When Al₂Ge₂La [P3̄m1, No. 164] is calculated with LDA (remark: doubtful: it includes the strain energy of another functional's geometry), the formation energy is -0.49 eV/atom.
We ran PBEsol on Ge₂Pb₂S₃Te₃ [Cm, No. 8] and found that its calculated band gap is 0.00 eV.
We ran r2SCAN on the (110) surface of zinc-blende InSb [F-43m] (9.2 Å film) and found that its mean distance to the nearest neighbour is 2.826 Å, its distance between the film's outermost nuclei is 7.580 Å and its shortest distance between two atoms is 2.813 Å.
We ran PBE+D3(BJ) on a Sb_S center (site 1 of 3) in MoS₃TeTi [P3m1, No. 156] (Sb doping level: 8.33%) and found that its density of states within about 0.4 eV of the Fermi level is 0.662 states/eV per atom, its net spin moment of the cell is 0.001 μB and its largest spin moment on one atom is 0.001 μB.
When CaMn₂Pb₂(100) surface [I4/mmm, No. 139] (6.8 Å thick film) is calculated with PBE (remark: not the ground state), the work function is 3.46 eV.
When MoN₂Ta [P6̄, No. 174] is calculated with r2SCAN, the density of states within about 0.4 eV of the Fermi level is 0.498 states/eV per atom.
We ran PBEsol on ordered Al₀.₇₅In₀.₂₅N [P6₃mc, No. 186] and found that its energy of mixing from AlN and InN in the P63mc structure is 33.82 meV/atom.
When a 2D slab of ReSTe [R3m, No. 160] (1 monolayer) is calculated with r²SCAN+rVV10 (remark: doubtful), the work function is 4.83 eV.
When the (10-10) surface of ZnTe [P63mc] (7.4 Å film) is calculated with PBEsol, the surface energy is 0.37 J/m2. In the lab, ZnTe (F-43m) shows a surface energy of 0.56 J/m² ((110) face, fracture energy, fracture experiments).
We ran r2SCAN on a V_N× center (next to 1 Al and 5 Sc) in ordered Sc₀.₆Al₀.₄N [C2/m, No. 12] (30-atom host supercell, chemical potentials taken from the elemental phases) (remark: doubtful: it includes the strain energy of another functional's geometry) and found that its formation energy is 4.35 eV.
When tungsten mononitride(101̄0) surface [P6₃mc, No. 186] (10.1 Å thick film) is calculated with r2SCAN, the work function is 4.88 eV. Measurements on WN (phase not stated) find a work function of 5 eV (capacitor top electrode material).
We ran PBEsol on the (010) surface of GeSc2Se2Te2 [Imm2] (14.2 Å film) and found that its mean distance to the nearest neighbour is 2.671 Å, its distance between the film's outermost nuclei is 11.92 Å and its shortest distance between two atoms is 2.568 Å.